DFT results

Task: estimate the r2SCAN+D3(BJ)-ATM result for InGa₂AlO₆ (space group No. 148) (-0.75% biaxial strain in the (0001) plane).
Answer: ΔE vs. the undeformed cell 1.945 meV atom⁻¹ and average in-plane stress (tensile positive) -4.018 GPa